DFT results

Crystal & Symmetry & Case & Theory & Result \\
\hline
Lu$_{2}$NiPd & P4/mmm & - & r²SCAN with the coupling to phonons & linear specific heat coefficient at the r2SCAN level 6.81 mJ/(mol K²) \\
Cs2CaTa2O7 & R-3m & - & a calculation of effective masses (r²SCAN on HSE06's structure, without spin-orbit coupling) & hole effective mass in the lightest direction 4.87 mₑ; vertical energy spacing from the valence band edge to the next band below 0.22 eV; minimum interband spacing to the next-higher band over near-edge electron states 1.14 eV; smallest energy separation to the next band among states near the valence band maximum 0.04 eV \\
K2PtP2 & Cmcm & - & DFT (r2SCAN) & ε$_{∞}$ 8.24 \\
AuBr$_{2}$F & C2/m & - & r²SCAN+rVV10 & main component V$_{zz}$ of the bromine EFG tensor 80.04 10²¹ V/m²; field-gradient asymmetry (V$_{xx}$ − V$_{yy}$)/V$_{zz}$ at the Br nucleus 0.03; nuclear quadrupole resonance frequency of ⁷⁹Br 298.8 MHz; quadrupole coupling constant (QCC) of bromine-79 597.4 MHz \\
Li$_{2}$Si$_{6}$O$_{13}$ & Aem2 & - & DFT (r2SCAN) & ε$_{∞}$ 2.33 \\
Zr$_{3}$Mo$_{3}$Si$_{2}$P & P-62m & - & DFT-PBE & spin polarization P of the electric current (P < 0 for minority spin) 0.0 % \\
NaPbSn & P-6m2 & - & DFT (r2SCAN) & total magnetic moment per atom 0.00 μ_B/atom \\
BeCN$_{2}$ & P1 & - & r²SCAN+rVV10 & electron effective mass 0.60 mₑ \\
Ba$_{3}$PbS & Pm-3m & - & DFT (r2SCAN) & cell volume per atom 43.7 Å³/atom \\
Sr2Ca2SbBr5 & Immm & gap: HSE06, wavelength: 589, thickness: 500 & r²SCAN with spin-orbit coupling, by independent particles and with the shift to HSE06's gap, where absorption reaches 1 per μm & E(α = 1 μm⁻¹) with SOC 2.04 eV \\
BiAuTe & P3m1 & - & r²SCAN+D4 & total magnetic moment per atom 0.00 μ_B/atom \\
TlPSe2S & No. 71 & - & r²SCAN, of the electrons alone, at long wavelengths & refractive index (RI) 2.513; optical birefringence 0.300 \\
Sn$_{2}$Sb$_{2}$Po$_{5}$ & P-3m1 & - & optB86b-vdW & total magnetic moment per atom 0.00 μ_B/atom \\
TlNbO4 & P2/c & - & hybrid DFT (HSE06) & computed electronic band gap 3.62 eV \\
BaThP$_{2}$ & R-3m & - & hybrid DFT (HSE06) & computed electronic band gap 0.78 eV \\
BaPbO$_{2}$ & Fdd2 & - & DFT (r2SCAN) & cell volume per atom 20.0 Å³/atom \\
BaNi2P2 & I4/mmm & - & DFT (r2SCAN) & density 5.72 g/cm3; energy above the convex hull of competing phases -6 meV atom⁻¹; cohesive energy 4.51 eV atom⁻¹; density of states at the Fermi level 0.66 per eV per atom \\
Cr2SeSBr2 & Pmm2 & - & r²SCAN+rVV10 & cell volume per atom 22.9 Å³/atom \\
SbBr$_{2}$ & I4/mcm & - & r²SCAN+rVV10, for the best-conducting or the mean polarisation & first plasmon energy E$_{p}$ (best-conducting or mean polarisation) 3.05 eV \\
Li$_{2}$MgTiO$_{4}$ & C2 & - & DD-r²SCANH & DD-r2SCANH minimum direct gap minus fundamental gap 0.13 eV \\
IrIBr$_{2}$ & C2/m & - & r²SCAN+rVV10 & electron DOS mass 4.49 mₑ; lightest principal electron mass 1.06 mₑ; electron effective mass in the heaviest direction 2.27 mₑ; energy of the next band above the CBM at the same k-point, relative to the CBM 0.36 eV; hole density-of-states effective mass 1.24 mₑ; hole effective mass in the lightest direction 0.82 mₑ \\
LiY2Ga3 & P3m1 & - & phonons alone in PBEsol, at 300 K & electronic mean free path ℓ at T = 300 K 9.1 nm \\
Y$_{2}$Pd$_{2}$Pb & P4/mbm & wavelength: 633, thickness: 10 & PBE, from the optical spectrum & Drude plasma frequency 4.15 eV \\
LiCuThI$_{6}$ & P3 & - & vdW-DF-cx & density 5.42 g/cm3 \\
Li$_{3}$Tm$_{5}$P$_{2}$S$_{6}$ & R3m & temperature: 300 & Boltzmann equation in PET-OMat, on a structure that the potential relaxed and DFT didn't & average phonon thermal conductivity at 300 K from Boltzmann transport with an ML potential 4.96 W m-1 K-1; BTE-calculated κ$_{latt}$ in the direction of easiest heat flow at 300 K (ML interatomic potential) 6.52 W m-1 K-1; lattice thermal conductivity along the least conductive direction at 300 K (BTE, machine-learned potential) 1.84 W m-1 K-1; lattice thermal conductivity anisotropy ratio κ$_{max}$/κ$_{min}$ at 300 K (BTE, machine-learned potential) 3.54; average lattice thermal conductivity without isotope scattering at 300 K from the Boltzmann transport equation with a machine-learned interatomic potential 4.98 W m-1 K-1; mode-averaged relative phonon linewidth ⟨Γ/ω⟩ (MLFF + BTE, 300 K) 2.2 % \\
Hg$_{2}$Mo$_{2}$O$_{7}$ & P-1 & - & DFT (r2SCAN) & formation energy -1.64 eV atom⁻¹ \\
β-nickel monosulfide & - & - & DFT (r2SCAN) & spin polarization P of the electric current (P < 0 for minority spin) 0.0 %; min. plasma freq. over all directions 1.34 eV; largest plasma energy ħω_p along any direction 4.88 eV; ρλ 20.4 10⁻¹⁶ Ω m²; resistivity × electron MFP, best axis 8.2 10⁻¹⁶ Ω m²; worst-axis ρλ product 79.8 10⁻¹⁶ Ω m² \\
La$_{2}$Al$_{3}$Ge$_{4}$ & Cmce & - & a learned potential, quasi-harmonic to first order, on a structure that the potential relaxed and DFT didn't & average linear thermal expansion coefficient at 300 K (machine-learning potential) 16.8 10⁻⁶/K; thermodynamic Grüneisen parameter at 300 K computed with a machine-learned interatomic potential 2.04; α$_{V}$ K$_{T}$ (300 K, ML potential) 3.88 MPa/K; axial thermal expansivity along a at T = 300 K using a machine-learned force field 15.9 10⁻⁶/K; b-axis CTE at 300 K (ML potential) 15.7 10⁻⁶/K; coefficient of linear thermal expansion parallel to c at 300 K (machine learning force field) 18.8 10⁻⁶/K \\
Ba2Al2GeSi & P-6m2 & - & DFT (r2SCAN) & total magnetic moment per atom 0.00 μ_B/atom \\
Sr2O(CN2) & R-3m & - & DFT (r2SCAN) & static k value 11.0 \\
chalcopyrite-type LiPN$_{2}$ & - & - & hybrid DFT (HSE06) & computed smallest direct gap 6.01 eV \\
sodium lanthanum oxide & I4$_{1}$/amd & - & r²SCAN+rVV10 & cell volume per atom 16.2 Å³/atom \\